Crystal; Symmetry; Theory; Result
HoAu; Pm-3m; DFT-r2SCAN; Fermi-level DOS including spin-orbit effects 0.46 per eV per atom
Ag₂Br₆HgSr; R3, no. 146; r2SCAN+rVV10 shifted to the HSE06 gap; "static refractive index n(0) 2.06; electronic part of the relative permittivity (εel) 4.26; index of refraction n for 589 nm light 2.18; Δn (long-wavelength limit) 0.007; Δn at 589 nm 0.014; direct absorption onset at α = 1 μm⁻¹ 2.61 eV"